With r2SCAN meta-GGA, we obtain for Y<sub>2</sub>HfIr<sub>4</sub>Ga<sub>3</sub> (space group P-4m2, no. 115) a Ga 4s PDOS per atom integrated over occupied states of 1.1, a Ga 4s-band center vs. E<sub>F</sub> (occupied states) of -7.30 eV, a Ga 4p PDOS per atom integrated over occupied states of 2.3 and a Ga 4p-band center vs. E<sub>F</sub> (occupied states) of -3.36 eV.

With r2SCAN meta-GGA, we obtain for Ca<sub>2</sub>PtIn<sub>3</sub> (space group P6<sub>3</sub>/mmc, no. 194) a heat of formation of -0.69 eV per atom.

Calculations on CaTi<sub>2</sub>TeO<sub>8</sub> (space group C2/m, no. 12) with r2SCAN meta-GGA yield a compression modulus of 96 GPa.

Calculations on La<sub>2</sub>Cu<sub>4</sub>Zn<sub>3</sub>In (space group P-4m2, no. 115) with r2SCAN meta-GGA yield a minimum Cu–Zn interatomic distance of 2.42 Å, a minimum Cu–In interatomic distance of 2.60 Å and a minimum La–Cu interatomic distance of 3.19 Å.

With r2SCAN+rVV10, we obtain for K<sub>5</sub>AsS<sub>4</sub>F<sub>2</sub> (space group Amm2, no. 38) a heat of formation of -1.62 eV per atom.

With r2SCAN meta-GGA, we obtain for Ca<sub>3</sub>RuIn<sub>3</sub>Sn<sub>2</sub> (space group P-62m, no. 189) a V/N of 25.2 Å^3/atom.

Calculations on Mg<sub>3</sub>Ga<sub>9</sub>Al<sub>2</sub> (space group Immm, no. 71) with r2SCAN meta-GGA yield a C<sub>44</sub> of 21.0 GPa, a C<sub>55</sub> of 14.2 GPa and a C<sub>66</sub> of 10.2 GPa.

With r2SCAN meta-GGA, we obtain for Sr<sub>2</sub>CoGa<sub>3</sub> (space group P6<sub>3</sub>/mmc, no. 194) a heat of formation of -0.29 eV per atom.

Calculations on Ti<sub>2</sub>IrPt (space group P4/mmm, no. 123) with r2SCAN meta-GGA yield a minimum Ti–Ir interatomic distance of 2.74 Å and a minimum Ti–Pt interatomic distance of 2.74 Å.

Calculations on FrVI<sub>3</sub> (space group P6<sub>3</sub>/mmc, no. 194) with r2SCAN+U+rVV10 shifted to the HSE06 gap yield a long-wavelength refractive index of 1.99, a high-frequency dielectric constant of 3.95, an optical constant n at 589 nm of 2.04, a long-wavelength Δn of 0.027, a birefringence Δn at 589 nm of 0.032 and an Abbe's number of 24.

Calculations on K<sub>4</sub>Ce<sub>3</sub>PuSe<sub>8</sub> (space group R-3m, no. 166) with r2SCAN+rVV10 shifted to the HSE06 gap yield a long-wavelength refractive index of 2.08, a high-frequency dielectric constant of 4.34, an optical constant n at 589 nm of 2.15, a long-wavelength Δn of 0.133, a birefringence Δn at 589 nm of 0.162 and a threshold energy for direct absorption of 1 per micrometer of 2.69 eV.

With HSE06 hybrid DFT, we obtain for PbAc<sub>2</sub>Br<sub>8</sub> (space group C2/m, no. 12) a theoretical minimum vertical gap between the valence and conduction bands of 4.06 eV, a theoretical energy gap including spin-orbit interaction of 3.44 eV and a theoretical E<sub>g</sub>^dir (with SOC) of 3.48 eV.

Calculations on Mo<sub>2</sub>O<sub>2</sub>(PO<sub>4</sub>)(P<sub>2</sub>O<sub>7</sub>) (space group P-1, no. 2) with r2SCAN+U yield a C<sub>44</sub> of 29.0 GPa, a C<sub>55</sub> of 31.9 GPa, a C<sub>66</sub> of 14.4 GPa, a C<sub>14</sub> of 15.5 GPa, a C<sub>15</sub> of 7.1 GPa and a C<sub>16</sub> of -0.1 GPa.

With r2SCAN meta-GGA, we obtain for LiRuO<sub>4</sub> (space group Cmcm, no. 63) a site-projected magnetic moment of Ru of 0.40 μ_B.

With r2SCAN shifted to the HSE06 gap, we obtain for NdOsH<sub>5</sub> (space group Cmcm, no. 63) (remark: 4f levels left out) a theoretical absorption edge offset above E<sub>g</sub> of 0.06 eV, a threshold energy for direct absorption of 10 per micrometer of 2.61 eV, an α<sub>dir</sub>(589 nm) of 0.00 per μm and a η<sub>max</sub> of an ideal 0.5 μm thick solar cell (direct transitions only) of 11.3 %.

Calculations on Ba<sub>2</sub>FeInO<sub>5</sub> (space group Cmc2<sub>1</sub>, no. 36) with r2SCAN+U shifted to the HSE06 gap yield a threshold energy for direct absorption of 1 per micrometer of 4.05 eV, a theoretical absorption edge offset above E<sub>g</sub> of 0.17 eV, a threshold energy for direct absorption of 10 per micrometer of 4.27 eV, an α<sub>dir</sub>(589 nm) of 0.00 per μm and a η<sub>max</sub> of an ideal 0.5 μm thick solar cell (direct transitions only) of 0.0 %.